Compound; Space group; Case; Theory; Remark; Result
wurtzite aluminium nitride; P6_3mc, #186; Y_Al, M_tot = 1 μ_B at q = +1, M_tot = 0 μ_B at q = 0; DD-r²SCAN; such values missed their lab check; full width at half maximum of the emission band at 0 K for electron capture at charge +1 0.53 eV
o-hafnium(IV) oxide; Pca2_1, #29; C_O, at the O site with 4 Hf neighbors (average distance 2.18 Å), spin moment 1 μB in the -1 charge state and 0 μB in the -2 charge state; HISS; such values missed their lab check; "full width at half maximum of the emission band at 0 K for electron capture at charge -1 0.51 eV; emission bandwidth at 0 K for hole capture by a center of charge -2 0.50 eV"
diamond cubic Si; Fd-3m; Bi on Si's site next to Sb on Si's site, net spin 0 μB at charge +2 and 1 μB at charge +1; r2SCAN meta-GGA; "the pair isn't bound at some charges; depends on the cell's size; such values missed their lab check"; "full width at half maximum of the emission band at 0 K for electron capture at charge +2 0.04 eV; emission bandwidth at 0 K for hole capture by a center of charge +1 0.05 eV"
C; Fd-3m; Y on C's site, net spin 1 μB at charge 0 and 0 μB at charge -1; HISS; such values missed their lab check; "full width at half maximum of the emission band at 0 K for electron capture at charge 0 0.22 eV; emission bandwidth at 0 K for hole capture by a center of charge -1 0.09 eV"
alpha-aluminum(III) oxide; R-3c, #167; As_Al, M_tot = 0 μ_B at q = 0, M_tot = 1 μ_B at q = -1; DD-r²SCAN; such values missed their lab check; emission bandwidth at 0 K for hole capture by a center of charge -1 0.61 eV